Computed values

Crystal & Symmetry & Method & Result \\
\hline
TbNiGe3 & Cmmm & r²SCAN & real part of the dielectric function at 633 nm 1.8; imaginary permittivity ε″ at 633 nm 23 \\
YVSbO6 & Cc & r2SCAN+U & size of the spin moment per vanadium atom with spin-orbit interaction included 0.81 Bohr magnetons; net spin moment μS from a spin-orbit calculation 1.00 μB per formula unit \\
Ag3Mg2RuO6 & C2/m & r²SCAN & ΔE to next VB (same spin) 0.11 eV \\
Rb2SrCdF6 & Fm-3m & r2SCAN shifted to the HSE06 gap & threshold energy for direct absorption of 10 per micrometer 8.34 eV; absorption coefficient at 589 nm from direct transitions 0.00 per μm; theoretical maximum power conversion efficiency of a 0.5 μm thick solar cell from direct absorption 0.0 % \\